r2SCAN+rVV10 gives a surface Ga atom (bonded to 5 O; 1.7 Å below the adsorbate-free surface's top heavy atom) beside reacted SiCl4 (split into Cl2Si (on O) and 2 × Cl (on Ga)) on bare (010) face of beta-Ga2O3 (adsorbate coverage of 0.73 per nm²) (remark: the surface is metastable, as it has a lower form; other products may be lower) a d_min(Ga–O) of 1.84 Å and a longest Ga-O bond distance of 2.09 Å.